dissociation of adsorbed Mo(OH) into adsorbed MoO and H on Mo/N-terminated β-Mo2N(001); harmonic transition-state theory on r2SCAN+rVV10//rev-vdW-DF2 (remark: the same calculation in rev-vdW-DF2 missed its lab check on barriers); log10 of the forward rate constant in s⁻¹ (200 °C) 0.4; log10 of the forward rate constant in s⁻¹ (300 °C) 2.3; log10 of the forward rate constant in s⁻¹ (400 °C) 3.6; log10 of the backward rate constant in s⁻¹ (300 °C, per site at unit coverages) -0.7
the aqueous oxidation of the Si-H bond of SiH(GeH3)2-H (a cluster model of SiGe) by H2O2, 3 further explicit waters, etchant at 1 mol/L, an alternative to the lowest path found, one-step oxidation; PBE0-D3(BJ)/SMD//B3LYP-D4 (remark: this method missed its lab check; a closed shell was kept, though an open one is lower); Gibbs energy barrier at 25 °C (largest rise from the reactants or any minimum reached first) 144.1 kJ/mol
dissociative electron attachment to gas-phase GeH2FCl yielding H⁻ and GeHFCl; ωB97M-V//ωB97X-D3(BJ) (remark: not checked against measurements); thermochemical threshold energy at 0 K 2.67 eV
perovskite-phase BaTiO3 with 2 interstitial hydrogen and 1 barium vacancy for every 8 formula units, lowest-energy configuration found, zero stress, space group P1, pseudocubic axes with a ≤ b ≤ c; r2SCAN+rVV10 (remark: not checked against measurements); lattice constant a 3.954 Å; lattice constant b 4.024 Å; lattice constant c 4.042 Å; volume per formula unit 64.31 Å³; mean bond angle at the anions that join octahedra 171.4 degrees; largest deviation of a cell angle from 90° 0.2 degrees
dissociation of star-shaped C4* into CCC* and C* on Ir(111), star-C4: three bare carbon atoms around a fourth; r2SCAN+rVV10//rev-vdW-DF2 (remark: the same calculation in rev-vdW-DF2 missed its lab check); activation barrier from the adsorbed reactant 0.74 eV
substitutional Ge on the Se site in freestanding 1T-PtSe2 monolayer; r2SCAN+rVV10 + SOC (remark: an unsure charge correction; such values missed their lab check); transition level above valence band (-1/-2) 2.03 eV; transition level below conduction band (-1/-2) -0.64 eV; transition level relative to the vacuum level (-1/-2) -3.72 eV
bare Ru(0001), reaction EtSH → C2H5S* + H* (by C-H scission; EtSH = ethanethiol), 1.01 nm² cell; rev-vdW-DF2//r2SCAN+rVV10 (remark: not checked against measurements); reaction energy (from the separated reactants to the adsorbed products, with the surface annealed) -1.90 eV
O vacancy plus added NH near the interface between amorphous HfO2 and the amorphous InGaZn4O7 beneath it, 0.6 Å into the a-InGaZn4O7 from interface 1; HISS (remark: one site in one model; a metastable level in HSE06; the same calculation in HSE06 missed its lab check); transition level above valence band of amorphous InGaZn4O7 (+1/0) 1.66 eV
beta-silicon nitride, O-for-N substitution paired with a C-for-Si substitution, energetically preferred configuration in each charge state; HSE06 (remark: not checked against measurements); lowest principal value of the elastic dipole (positive if it expands the crystal) (charge +1, Fermi level at the valence band top) -20.7 eV; middle principal value of the elastic dipole (positive if it expands the crystal) (charge +1, Fermi level at the valence band top) -12.4 eV; highest principal value of the elastic dipole (positive if it expands the crystal) (charge +1, Fermi level at the valence band top) 2.6 eV
oxygen–lead neutral-atom pair in isolation, lowest-lying state found, measured from the free-atom dissociation limit; scalar-relativistic LDA (remark: not checked against measurements; lacks spin-orbit coupling, which matters here); interaction energy (0.9 Å apart) 123.0 eV; interaction energy (1 Å apart) 76.02 eV; interaction energy (1.1 Å apart) 45.46 eV; interaction energy (1.2 Å apart) 25.10 eV; interaction energy (1.3 Å apart) 12.05 eV; interaction energy (1.4 Å apart) 3.848 eV
the gas-phase dissociative electron attachment e⁻ + (CH2SiH3)2 → CH2SiH3⁻ + CH2SiH3, parent molecule: 1,4-disilabutane; B2GP-PLYP-D3(BJ)//ωB97X-D3(BJ) (remark: not checked against measurements); thermochemical threshold energy at 0 K 2.54 eV
amorphous SiO2 with 4.1 OH per nm², MoCl5 adsorbed on a full inhibitor layer of pinacolborane (bound by HBpin + H* → BC6H12O2* + H2; 2.8 per nm²), less one molecule per cell,, 1.45 nm² cell; transition-state theory on HSE06-D3(BJ)//r2SCAN+rVV10 (remark: not checked against measurements; one patch of a glass that a learned potential made; the slab has a lower form; with estimated vibrations); Arrhenius activation energy of molecular desorption (400 °C) 0.75 eV; log10 of the rate constant of molecular desorption in s⁻¹ (250 °C) 9.3; log10 of the rate constant of molecular desorption in s⁻¹ (400 °C) 10.9; log10 of the rate constant of molecular desorption in s⁻¹ (550 °C) 11.9